Calculated properties

* Cu2HgGeSeS3 (Cm), temperature: 300: Boltzmann equation in the hybrid HSE06 average lattice thermal conductivity at 300 K from the Boltzmann transport equation (HSE06) 2.04 W/mK, smallest principal value of the HSE06 BTE lattice thermal conductivity tensor at 300 K 1.49 W/mK, anisotropy factor κ_lat(max)/κ_lat(min) at T = 300 K from the BTE with the HSE06 hybrid functional 1.65, HSE06 mean relative line width of the phonon modes at 300 K from the Peierls-Boltzmann equation 3.60 %, off-diagonal fraction κ_OD/κ_L at 300 K from phonon Boltzmann transport at the HSE06 level 5.06 %